Crystal  Functional  Remark  0 K thermochemical threshold energy [eV]
the gas-phase dissociative electron attachment e⁻ + PtMe3(NH2) → PtMe3 + NH2⁻  ωB97M-V//ωB97X-D3(BJ)  not checked against measurements  1.87
gas-phase dissociative electron attachment e⁻ + ScCl2(NEt2) → ScCl2 + NEt2⁻  PBE0-D3(BJ)//ωB97X-D3(BJ)  not checked against measurements  3.30